Calculated properties

BaB2O3F2 [P31m] was studied in SCAN+rVV10, where its formation energy from the elements equals -3.29 eV/atom.